Calculated properties

TaAg2Cu3 (P4mm) (at 16 GPa) was studied in TM, where its mean density of states in a window of roughly ±0.2 eV centred on E$_{F}$ equals 0.488 states/eV per atom.

Within optB88-vdW, tetragonal Lu$_{2}$SiSe (P4/mmm) is found to have a mean density of states in a window of roughly ±0.2 eV centred on E$_{F}$ of 0.197 states/eV per atom and a mean Fermi velocity ⟨v$_{F}$⟩ of 5.677 10⁵ m/s.

Within HSE06, trigonal CuNb$_{2}$CS$_{2}$ (P3m1) is found to have a mean density of states in a window of roughly ±0.2 eV centred on E$_{F}$ of 0.180 states/eV per atom.

Within SCAN+rVV10, tetragonal Hf$_{3}$Te$_{2}$ (I4/mmm) (+4.5% [100] uniaxial strain, lateral dimensions fixed) is found to have a mean density of states in a window of roughly ±0.2 eV centred on E$_{F}$ of 0.493 states/eV per atom, an elastic strain energy of 20.91 meV/atom and an applied uniaxial stress (σ > 0 for tension) of 6.122 GPa.

TaPd (P4/mmm) was studied in r²SCAN+rVV10, where its mean density of states in a window of roughly ±0.2 eV centred on E$_{F}$ equals 0.722 states/eV per atom, its mean Fermi velocity ⟨v$_{F}$⟩ equals 5.584 10⁵ m/s, its Drude ħω_p (rms average over x, y and z) equals 6.641 eV, its intraband plasma energy for polarisation parallel to the basal plane equals 6.650 eV, its intraband plasma energy for polarisation parallel to the c axis equals 6.623 eV and its directionally averaged resistivity–mean free path product equals 7.310 10⁻¹⁶ Ω m².

Within optB88-vdW, tetragonal AgPd$_{2}$W (P4/mmm) is found to have a mean density of states in a window of roughly ±0.2 eV centred on E$_{F}$ of 0.509 states/eV per atom and a mean Fermi velocity ⟨v$_{F}$⟩ of 5.774 10⁵ m/s.

rhombohedral InZnAgBa (R3m) was studied in LDA, where its mean density of states in a window of roughly ±0.2 eV centred on E$_{F}$ equals 0.736 states/eV per atom and its mean Fermi velocity ⟨v$_{F}$⟩ equals 3.998 10⁵ m/s.

Within AM05, trigonal SnGePb$_{6}$ (P3m1) is found to have a mean density of states in a window of roughly ±0.2 eV centred on E$_{F}$ of 0.296 states/eV per atom.

Within LDA, rhombohedral AlY$_{2}$C (R$\bar{3}$m) is found to have a mean density of states in a window of roughly ±0.2 eV centred on E$_{F}$ of 0.770 states/eV per atom and a mean Fermi velocity ⟨v$_{F}$⟩ of 2.885 10⁵ m/s.

Within LDA, 2H-TaS$_{2}$ (-1.5% strain applied along the [1$\bar{1}$00] axis) is found to have a mean density of states in a window of roughly ±0.2 eV centred on E$_{F}$ of 0.775 states/eV per atom.

Sc4PAsBi2 (P2/m) was studied in WC, where its mean density of states in a window of roughly ±0.2 eV centred on E$_{F}$ equals 0.288 states/eV per atom.

Within r²SCAN+rVV10, orthorhombic NiIrGeSi (Pmc2$_{1}$) is found to have a mean density of states in a window of roughly ±0.2 eV centred on E$_{F}$ of 0.316 states/eV per atom.

tetragonal AuB (I4/mmm) was studied in HSE06, where its mean density of states in a window of roughly ±0.2 eV centred on E$_{F}$ equals 0.217 states/eV per atom and its mean Fermi velocity ⟨v$_{F}$⟩ equals 11.85 10⁵ m/s.

Within r²SCAN+rVV10, monoclinic CSi$_{3}$ (C2/m) is found to have a mean density of states in a window of roughly ±0.2 eV centred on E$_{F}$ of 0.110 states/eV per atom.

Within OFR2, tetragonal Au$_{4}$YMg$_{3}$ (P4/mmm) (fixed Mg$_{3}$YPd$_{4}$ cell) is found to have a mean density of states in a window of roughly ±0.2 eV centred on E$_{F}$ of 0.390 states/eV per atom.

Heusler SnPd$_{2}$Hf (Fm$\bar{3}$m) was studied in PBEsol, where its mean density of states in a window of roughly ±0.2 eV centred on E$_{F}$ equals 0.404 states/eV per atom, its mean Fermi velocity ⟨v$_{F}$⟩ equals 5.191 10⁵ m/s, its c$_{11}$ equals 164.2 GPa, its c$_{12}$ equals 170.8 GPa and its c$_{44}$ equals 72.05 GPa.

cubic Pd$_{2}$HfMg (Fm$\bar{3}$m) was studied in HSE12+SOC, where its mean density of states in a window of roughly ±0.2 eV centred on E$_{F}$ equals 0.415 states/eV per atom and its mean Fermi velocity ⟨v$_{F}$⟩ equals 7.999 10⁵ m/s.

Within HSE06, hexagonal VTa$_{4}$N$_{5}$ (P$\bar{6}$m2) is found to have a mean density of states in a window of roughly ±0.2 eV centred on E$_{F}$ of 0.029 states/eV per atom.

Within TPSS, tetragonal SnAu$_{2}$MgCa (I$\bar{4}$m2) (fixed SrMgAu$_{2}$Sn cell) is found to have a mean density of states in a window of roughly ±0.2 eV centred on E$_{F}$ of 0.520 states/eV per atom.

Within r2SCAN, rhombohedral ZrTaC$_{2}$ (R3m) is found to have a mean density of states in a window of roughly ±0.2 eV centred on E$_{F}$ of 0.455 states/eV per atom, a mean Fermi velocity ⟨v$_{F}$⟩ of 3.805 10⁵ m/s, a Drude ħω_p (rms average over x, y and z) of 4.093 eV, an intraband plasma energy for polarisation parallel to the basal plane of 4.478 eV, an intraband plasma energy for polarisation parallel to the c axis of 3.188 eV and a directionally averaged resistivity–mean free path product of 12.32 10⁻¹⁶ Ω m².

Within PBEsol+SOC, cubic InNi$_{2}$ (Fd$\bar{3}$m) is found to have a mean density of states in a window of roughly ±0.2 eV centred on E$_{F}$ of 1.299 states/eV per atom.

tetragonal CoW$_{2}$Ta$_{3}$ (P4/mmm) was studied in LDA, where its mean density of states in a window of roughly ±0.2 eV centred on E$_{F}$ equals 0.874 states/eV per atom.

Within LDA, trigonal Ga$_{3}$SbTe$_{2}$ (P$\bar{3}$m1) is found to have a mean density of states in a window of roughly ±0.2 eV centred on E$_{F}$ of 0.362 states/eV per atom.

Within SOGGA11, MoP2 (Cmc21) (+4.5% shear strain between [001] and [010]) is found to have a mean density of states in a window of roughly ±0.2 eV centred on E$_{F}$ of 0.175 states/eV per atom, an elastic strain energy of 13.78 meV/atom and a σ$_{shear}$ of 6.618 GPa.

CuCrSe2 (R3m) was studied in PBEsol+SOC, where its mean density of states in a window of roughly ±0.2 eV centred on E$_{F}$ equals 0.179 states/eV per atom, its highest spin magnetic moment among all atomic sites equals 2.982 Bohr magnetons and its maximum absolute site-resolved orbital moment m$_{orb}$ equals 0.004 Bohr magnetons.

trigonal SnAl$_{2}$Mn$_{3}$ (P$\bar{3}$m1) was studied in r²SCAN+SOC, where its mean density of states in a window of roughly ±0.2 eV centred on E$_{F}$ equals 0.575 states/eV per atom, its highest spin magnetic moment among all atomic sites equals 3.340 Bohr magnetons and its maximum absolute site-resolved orbital moment m$_{orb}$ equals 0.024 Bohr magnetons.

tetragonal IrW (P4/mmm) was studied in LAK, where its mean density of states in a window of roughly ±0.2 eV centred on E$_{F}$ equals 0.396 states/eV per atom and its mean Fermi velocity ⟨v$_{F}$⟩ equals 8.190 10⁵ m/s.

Within r²SCAN+rVV10, tetragonal FeCoScGe$_{2}$ (I$\bar{4}$m2) (-2.25% biaxial (001) strain at constant perpendicular cell length) is found to have a mean density of states in a window of roughly ±0.2 eV centred on E$_{F}$ of 0.546 states/eV per atom, an elastic strain energy of 17.05 meV/atom and a half-trace of the in-plane stress tensor (compression negative) of -8.656 GPa.

Within MS-PBEl, cubic WPbF$_{6}$ (Fm$\bar{3}$m) (fixed CaWF$_{6}$ cell) (remark: doubtful: the average over energy may be far from the value at the Fermi level itself, and can even change the other way) is found to have a mean density of states in a window of roughly ±0.2 eV centred on E$_{F}$ of 1.950 states/eV per atom.

Ta4WV (P4/mmm) was studied in WC, where its mean density of states in a window of roughly ±0.2 eV centred on E$_{F}$ equals 1.230 states/eV per atom.

Within r²SCAN+SOC, AuAg (Pmmn) is found to have a mean density of states in a window of roughly ±0.2 eV centred on E$_{F}$ of 0.246 states/eV per atom and a mean Fermi velocity ⟨v$_{F}$⟩ of 11.68 10⁵ m/s.

Within LDA, monoclinic GaInNb$_{4}$ (C2/m) is found to have a mean density of states in a window of roughly ±0.2 eV centred on E$_{F}$ of 0.965 states/eV per atom.